[HSE] SnZn₄Te₅ (Imm2, #44): volume = 32 Å³ per atom
[PET-OMat-S (machine-learned potential)] Zr₃MoRu₂Si₃ (Amm2, #38): volume = 16 Å³ per atom